Computed values

MFM capacitor at V = 0 (film: Pca21 ZrO2 (001), both electrodes: Rh (111)), MFM stack with abrupt interfaces, single-domain FE of 8 cation layers, FCC rhodium strained to the FE lattice, P counted from nonpolar cubic fluorite; PBEsol on r2SCAN+rVV10 geometries (remark: the same calculation in HSE06 missed its lab check); depth of the valence-band maximum below the electrode Fermi level (P toward the interface): 1.55 eV
a shorted capacitor of polar (Pca21) Hf0.5Zr0.5O2 (001) between Rh(110) electrodes, 8 cation planes thick, ordered alloy, fcc Rh strained to fit the film, abrupt single-domain model, polarization counted from cubic fluorite; PBEsol with a finer k-mesh on r2SCAN+rVV10 geometries (remark: the same calculation in HSE06 missed its lab check); depth of the valence-band maximum below the electrode Fermi level (P toward the interface): 1.69 eV